formula & symmetry & system & theory & remark & result \\
\hline
In$_{6}$MoO$_{12}$ & R-3, No. 148 & Nb on the Mo site (NbMo) & DD-RSH-CAM & - & (−/+) CTL above the VBM 1.87 eV; (−/+) CTL below the CBM 2.64 eV \\
Bi$_{2}$Te$_{2}$O$_{5}$(TeO$_{3}$)$_{2}$ & P2$_{1}$/c, No. 14 & Fe on the Te site (FeTe), 4e site (0.04, 0.16, 0.25) & r2SCAN with HSE06 band edges & further charges may be stable & unpaired-electron count n$_{unp}$ at a net charge of +4 2; unpaired-electron count n$_{unp}$ at a net charge of 0 4; unpaired-electron count n$_{unp}$ at a net charge of -1 5; unpaired-electron count n$_{unp}$ at a net charge of -2 4 \\
Ba$_{3}$CdTa$_{2}$O$_{9}$ & P-3m1, No. 164 & Ba vacancy (VBa), crystallographic site 2d, x/a = 1/3, y/b = 2/3, z/c = 0.34 & hybrid DFT (HSE06) & - & (2−/0) CTL above the VBM 0.89 eV; (2−/0) CTL below the CBM 4.20 eV \\
La3SbO3 & C2/m & Te on Sb's site, in the growth that favours it most & r2SCAN with HSE06 band edges & - & formation energy (charge +1, Fermi level at VBM) -0.10 eV; formation energy (charge 0, Fermi level at VBM) 0.53 eV; formation energy (charge -1, Fermi level at VBM) 1.41 eV \\
MgHf2O5 & Cmcm & interstitial H & r2SCAN with HSE06 band edges & - & (−/+) CTL above the VBM 4.19 eV; (−/+) CTL below the CBM 2.26 eV \\
Ti$_{4}$Ni$_{2}$O & Fd-3m, No. 227 & dilute Bi impurity & DFT (r2SCAN) & it replaces Ni; with a chemical potential of -0.94 eV for the replaced atom & heat of solution with respect to the pure elemental solute 0.88 eV \\
CaZrGeO5 & P-1 & N on O's site, site 2i at 0.31 0.89 0.63, in the growth that favours it most & r2SCAN with HSE06 band edges & further charges may be stable & formation energy (charge +3, Fermi level at VBM) -2.40 eV; formation energy (charge +2, Fermi level at VBM) -0.81 eV; formation energy (charge +1, Fermi level at VBM) 1.12 eV; formation energy (charge 0, Fermi level at VBM) 3.06 eV; formation energy (charge -1, Fermi level at VBM) 5.38 eV \\
ZnV2O6 & Pbcn & Zn vacancy & r2SCAN with HSE06 band edges & further charges may be stable & unpaired-electron count n$_{unp}$ at a net charge of +4 0.00; unpaired-electron count n$_{unp}$ at a net charge of +2 2; unpaired-electron count n$_{unp}$ at a net charge of -2 0.00 \\